compound & symmetry & system & theory & remark & ¹⁴N isotropic hyperfine coupling constant [MHz] & axial part b of the ¹⁴N hyperfine interaction (A∥ = a$_{iso}$ + 2b) [MHz] & ¹⁴N NQCC [MHz] & N↑ − N↓ in the atom's Voronoi cell [electrons] \\
\hline
h-BN & P63/mmc & C on B's site next to Si on B's site, at the measured lattice, charge +1, spin 1/2, about C1 symmetry, nucleus: N with 2 B at 1.41 to 1.44 Å and 1 Si at 1.68 Å, 1.68 Å from the atom with the most spin & DD-PBE0 on HSE06 geometries & - & 16.7 & 3.65 & -1.36 & 0.066 \\
wurtzite AlN & - & S$_\text{N}$–Va$_\text{N}$ center, charge +1, spin 1/2, about C1 symmetry, nucleus: N with 4 Al at 1.87 to 1.89 Å, 4.52 Å from the atom with the most spin & DD-PBE0 on HSE06 geometries & - & 18.9 & 2.32 & 0.06 & 0.050 \\
wurtzite GaN & - & Mn$_\text{Ga}$–Va$_\text{Ga}$ center, charge -3, spin 2, about Cs symmetry, nucleus: N with 1 Mn at 1.83 Å and 2 Ga at 1.87 Å, 1.83 Å from the atom with the most spin & PBEsol on HSE06 geometries & may be spin-contaminated & 1.49 & -2.65 & -1.43 & -0.051 \\